Calculated properties

crystal & space group & case & method & remark & maximum zone-center phonon frequency (no LO-TO splitting) [cm-1] \\
\hline
HfNb$_2$WN$_4$ & Pmm2 & - & SevenNet-0 (machine-learned potential) & without LO-TO splitting & 550 \\
Ni2CuIn4 & I4/mmm & - & DFT-PBEsol & without LO-TO splitting & 210 \\
spinel Ni$_2$GeO$_4$ & - & biaxial ε$_∥$ = +2%, (001) plane & PET-OMat-S (machine-learned potential) & without LO-TO splitting & 686 \\
ordered Cd$_{0.2}$Zn$_{0.8}$Se$_{0.2}$Te$_{0.8}$ & R3m & biaxial ε$_∥$ = -1.2%, (10$\bar{1}$0) plane & DFT-PBEsol & without LO-TO splitting & 224 \\